First-principles data

crystal	system	method	remark	result
gas-phase reaction GeI4 + HF → GeFI3 + HI	-	transition-state theory on CCSD(T)//PBE0-D3(BJ)	not checked against measurements; the barrier from the reactants' complex may be much higher	decadic logarithm of the rate per molecule (s⁻¹) at T = 200 °C with 100 Pa of the co-reactant -11.8; decadic logarithm of the rate per molecule (s⁻¹) at T = 300 °C with 100 Pa of the co-reactant -9.2; decadic logarithm of the rate per molecule (s⁻¹) at T = 400 °C with 100 Pa of the co-reactant -7.3
gas-phase reaction TaBr5 + HF → TaFBr4 + HBr	-	transition-state theory on CCSD(T)//PBE0-D3(BJ)	not checked against measurements; the reactants first form a complex; the barrier from the reactants' complex may be much higher	decadic logarithm of the rate per molecule (s⁻¹) at T = 200 °C with 100 Pa of the co-reactant 2.2; decadic logarithm of the rate per molecule (s⁻¹) at T = 300 °C with 100 Pa of the co-reactant 2.3; decadic logarithm of the rate per molecule (s⁻¹) at T = 400 °C with 100 Pa of the co-reactant 2.4
gas-phase reaction AlCl3 + H2S → AlCl2(SH) + HCl	-	transition-state theory on r2SCAN-D4//ωB97M-V	not checked against measurements; the saddle lies below the separated products; the barrier from the reactants' complex may be much higher	decadic logarithm of the rate per molecule (s⁻¹) at T = 200 °C with 100 Pa of the co-reactant 2.7; decadic logarithm of the rate per molecule (s⁻¹) at T = 300 °C with 100 Pa of the co-reactant 3.2; decadic logarithm of the rate per molecule (s⁻¹) at T = 400 °C with 100 Pa of the co-reactant 3.2
gas-phase reaction NbCl5 + H2O → NbCl4(OH) + HCl	-	transition-state theory on ωB97M(2)//PBE0-D3(BJ)	not checked against measurements; the barrier from the reactants' complex may be much higher	decadic logarithm of the rate per molecule (s⁻¹) at T = 200 °C with 100 Pa of the co-reactant 1.3; decadic logarithm of the rate per molecule (s⁻¹) at T = 300 °C with 100 Pa of the co-reactant 1.6; decadic logarithm of the rate per molecule (s⁻¹) at T = 400 °C with 100 Pa of the co-reactant 1.8
the gas-phase reaction MoF6 + H2 → MoHF5 + HF	-	transition-state theory on r2SCAN-D4//PBE0-D3(BJ)	not checked against measurements	decadic logarithm of the rate per molecule (s⁻¹) at T = 200 °C with 100 Pa of the co-reactant -13.0; decadic logarithm of the rate per molecule (s⁻¹) at T = 300 °C with 100 Pa of the co-reactant -10.0; decadic logarithm of the rate per molecule (s⁻¹) at T = 400 °C with 100 Pa of the co-reactant -7.8
gas-phase reaction TaEt5 + NH3 → TaEt4(NH2) + C2H6	-	transition-state theory on r2SCAN-D4//PBE0-D3(BJ)	not checked against measurements; the barrier from the reactants' complex may be much higher	decadic logarithm of the rate per molecule (s⁻¹) at T = 200 °C with 100 Pa of the co-reactant -1.2; decadic logarithm of the rate per molecule (s⁻¹) at T = 300 °C with 100 Pa of the co-reactant -0.6; decadic logarithm of the rate per molecule (s⁻¹) at T = 400 °C with 100 Pa of the co-reactant -0.1
gas-phase reaction Sn(OiPr)4 + NH3 → Sn(NH2)(OiPr)3 + iPrOH	-	transition-state theory on r2SCAN-D4//PBE0-D3(BJ)	not checked against measurements; the saddle lies below the separated products; the barrier from the reactants' complex may be much higher	decadic logarithm of the rate per molecule (s⁻¹) at T = 200 °C with 100 Pa of the co-reactant 1.9; decadic logarithm of the rate per molecule (s⁻¹) at T = 300 °C with 100 Pa of the co-reactant 2.1; decadic logarithm of the rate per molecule (s⁻¹) at T = 400 °C with 100 Pa of the co-reactant 2.2
gas-phase reaction HfBr4 + H2O → HfBr3(OH) + HBr	-	transition-state theory on r2SCAN-D4//PBE0-D3(BJ)	not checked against measurements; the barrier from the reactants' complex may be much higher	decadic logarithm of the rate per molecule (s⁻¹) at T = 200 °C with 100 Pa of the co-reactant 2.0; decadic logarithm of the rate per molecule (s⁻¹) at T = 300 °C with 100 Pa of the co-reactant 2.3; decadic logarithm of the rate per molecule (s⁻¹) at T = 400 °C with 100 Pa of the co-reactant 2.5
gas-phase reaction Bi(OtBu)3 + H2O → Bi(OH)(OtBu)2 + tBuOH	-	transition-state theory on ωB97M-V//PBE0-D3(BJ)	not checked against measurements; the barrier from the reactants' complex may be much higher	decadic logarithm of the rate per molecule (s⁻¹) at T = 200 °C with 100 Pa of the co-reactant -1.0; decadic logarithm of the rate per molecule (s⁻¹) at T = 300 °C with 100 Pa of the co-reactant -0.5; decadic logarithm of the rate per molecule (s⁻¹) at T = 400 °C with 100 Pa of the co-reactant -0.2
the gas-phase reaction Ir(EtCp)(cod) + HF → IrF(cod) + EtCpH	cod: 1,5-cyclooctadiene	transition-state theory on ωB97M(2)//PBE0-D3(BJ)	not checked against measurements; the saddle lies below the separated products; the barrier from the reactants' complex may be much higher	decadic logarithm of the rate per molecule (s⁻¹) at T = 200 °C with 100 Pa of the co-reactant -13.8; decadic logarithm of the rate per molecule (s⁻¹) at T = 300 °C with 100 Pa of the co-reactant -9.7; decadic logarithm of the rate per molecule (s⁻¹) at T = 400 °C with 100 Pa of the co-reactant -6.8
the gas-phase reaction SnCp2 + H2O → SnCp(OH) + CpH	-	transition-state theory on r2SCAN-D4//PBE0-D3(BJ)	not checked against measurements; the barrier from the reactants' complex may be much higher	decadic logarithm of the rate per molecule (s⁻¹) at T = 200 °C with 100 Pa of the co-reactant -0.1; decadic logarithm of the rate per molecule (s⁻¹) at T = 300 °C with 100 Pa of the co-reactant 0.4; decadic logarithm of the rate per molecule (s⁻¹) at T = 400 °C with 100 Pa of the co-reactant 0.8
gas-phase reaction V(NEt2)4 + NH3 → V(NH2)(NEt2)3 + HNEt2	-	transition-state theory on r2SCAN-D4//PBE0-D3(BJ)	not checked against measurements; the barrier from the reactants' complex may be much higher	decadic logarithm of the rate per molecule (s⁻¹) at T = 200 °C with 100 Pa of the co-reactant -6.8; decadic logarithm of the rate per molecule (s⁻¹) at T = 300 °C with 100 Pa of the co-reactant -5.3; decadic logarithm of the rate per molecule (s⁻¹) at T = 400 °C with 100 Pa of the co-reactant -4.3
gas-phase reaction AlH3 + H2O → AlH2(OH) + H2	-	transition-state theory on ωB97M(2)//PBE0-D3(BJ)	not checked against measurements; the reactants first form a complex; the barrier from the reactants' complex may be much higher	decadic logarithm of the rate per molecule (s⁻¹) at T = 200 °C with 100 Pa of the co-reactant 5.3; decadic logarithm of the rate per molecule (s⁻¹) at T = 300 °C with 100 Pa of the co-reactant 5.0; decadic logarithm of the rate per molecule (s⁻¹) at T = 400 °C with 100 Pa of the co-reactant 4.8
gas-phase reaction Si(OEt)4 + NH3 → Si(NH2)(OEt)3 + EtOH	-	transition-state theory on ωB97M-V//PBE0-D3(BJ)	not checked against measurements; the barrier from the reactants' complex may be much higher	decadic logarithm of the rate per molecule (s⁻¹) at T = 200 °C with 100 Pa of the co-reactant -11.3; decadic logarithm of the rate per molecule (s⁻¹) at T = 300 °C with 100 Pa of the co-reactant -9.0; decadic logarithm of the rate per molecule (s⁻¹) at T = 400 °C with 100 Pa of the co-reactant -7.3
gas-phase reaction Nb(NtBu)(NEt2)3 + H2O → Nb(NtBu)(NEt2)2(OH) + HNEt2	-	transition-state theory on ωB97M-V//PBE0-D3(BJ)	not checked against measurements; the reactants first form a complex; the barrier from the reactants' complex may be much higher	decadic logarithm of the rate per molecule (s⁻¹) at T = 200 °C with 100 Pa of the co-reactant 1.7; decadic logarithm of the rate per molecule (s⁻¹) at T = 300 °C with 100 Pa of the co-reactant 1.7; decadic logarithm of the rate per molecule (s⁻¹) at T = 400 °C with 100 Pa of the co-reactant 1.7
gas-phase reaction Al(OEt)3 + NH3 → Al(NH2)(OEt)2 + EtOH	-	transition-state theory on ωB97M(2)//PBE0-D3(BJ)	not checked against measurements; the saddle lies below the separated products; the reactants first form a complex; the barrier from the reactants' complex may be much higher	decadic logarithm of the rate per molecule (s⁻¹) at T = 200 °C with 100 Pa of the co-reactant 3.9; decadic logarithm of the rate per molecule (s⁻¹) at T = 300 °C with 100 Pa of the co-reactant 4.6; decadic logarithm of the rate per molecule (s⁻¹) at T = 400 °C with 100 Pa of the co-reactant 4.2
the gas-phase reaction MoOBr3 + NH3 → MoOBr2(NH2) + HBr	-	transition-state theory on ωB97M(2)//PBE0-D3(BJ)	not checked against measurements; the barrier from the reactants' complex may be much higher	decadic logarithm of the rate per molecule (s⁻¹) at T = 200 °C with 100 Pa of the co-reactant -4.0; decadic logarithm of the rate per molecule (s⁻¹) at T = 300 °C with 100 Pa of the co-reactant -2.9; decadic logarithm of the rate per molecule (s⁻¹) at T = 400 °C with 100 Pa of the co-reactant -2.1
gas-phase reaction Rh(allyl)3 + NH3 → Rh(allyl)2(NH2) + propene	-	transition-state theory on ωB97M(2)//PBE0-D3(BJ)	not checked against measurements; the barrier from the reactants' complex may be much higher	decadic logarithm of the rate per molecule (s⁻¹) at T = 200 °C with 100 Pa of the co-reactant -14.8; decadic logarithm of the rate per molecule (s⁻¹) at T = 300 °C with 100 Pa of the co-reactant -11.8; decadic logarithm of the rate per molecule (s⁻¹) at T = 400 °C with 100 Pa of the co-reactant -9.6
gas-phase reaction Ga(OMe)3 + H2O → Ga(OH)(OMe)2 + MeOH	-	transition-state theory on r2SCAN-D4//PBE0-D3(BJ)	not checked against measurements; the saddle lies below the separated products; the reactants first form a complex; the barrier from the reactants' complex may be much higher	decadic logarithm of the rate per molecule (s⁻¹) at T = 300 °C with 100 Pa of the co-reactant 6.4; decadic logarithm of the rate per molecule (s⁻¹) at T = 400 °C with 100 Pa of the co-reactant 5.9
gas-phase reaction Rh(iPr-amd)(chd) + H2 → RhH(chd) + HiPr-amd	chd: 1,3-cyclohexadiene, iPr-amd: N,N'-diisopropylacetamidinato	transition-state theory on r2SCAN-D4//PBE0-D3(BJ)	not checked against measurements; the saddle lies below the separated products; oxidative addition wasn't searched	decadic logarithm of the rate per molecule (s⁻¹) at T = 200 °C with 100 Pa of the co-reactant -5.8; decadic logarithm of the rate per molecule (s⁻¹) at T = 300 °C with 100 Pa of the co-reactant -2.8; decadic logarithm of the rate per molecule (s⁻¹) at T = 400 °C with 100 Pa of the co-reactant -0.7
the gas-phase reaction PCl3 + NH3 → PCl2(NH2) + HCl	-	transition-state theory on ωB97M-V//PBE0-D3(BJ)	not checked against measurements; the barrier from the reactants' complex may be much higher	decadic logarithm of the rate per molecule (s⁻¹) at T = 200 °C with 100 Pa of the co-reactant -1.8; decadic logarithm of the rate per molecule (s⁻¹) at T = 300 °C with 100 Pa of the co-reactant -1.0; decadic logarithm of the rate per molecule (s⁻¹) at T = 400 °C with 100 Pa of the co-reactant -0.5
the gas-phase reaction GaH3 + H2O → GaH2(OH) + H2	-	transition-state theory on ωB97M-V//PBE0-D3(BJ)	not checked against measurements; the barrier from the reactants' complex may be much higher	decadic logarithm of the rate per molecule (s⁻¹) at T = 200 °C with 100 Pa of the co-reactant -2.0; decadic logarithm of the rate per molecule (s⁻¹) at T = 300 °C with 100 Pa of the co-reactant -1.0; decadic logarithm of the rate per molecule (s⁻¹) at T = 400 °C with 100 Pa of the co-reactant -0.3
gas-phase reaction SiH2Cl2 + H2O → SiH2Cl(OH) + HCl	-	transition-state theory on r2SCAN-D4//PBE0-D3(BJ)	not checked against measurements; the barrier from the reactants' complex may be much higher	decadic logarithm of the rate per molecule (s⁻¹) at T = 200 °C with 100 Pa of the co-reactant -2.8; decadic logarithm of the rate per molecule (s⁻¹) at T = 300 °C with 100 Pa of the co-reactant -1.8; decadic logarithm of the rate per molecule (s⁻¹) at T = 400 °C with 100 Pa of the co-reactant -1.1
the gas-phase reaction Ti(NMe2)4 + NH3 → Ti(NH2)(NMe2)3 + HNMe2	-	transition-state theory on r2SCAN-D4//PBE0-D3(BJ)	not checked against measurements; the barrier from the reactants' complex may be much higher	decadic logarithm of the rate per molecule (s⁻¹) at T = 200 °C with 100 Pa of the co-reactant -3.1; decadic logarithm of the rate per molecule (s⁻¹) at T = 300 °C with 100 Pa of the co-reactant -2.0; decadic logarithm of the rate per molecule (s⁻¹) at T = 400 °C with 100 Pa of the co-reactant -1.3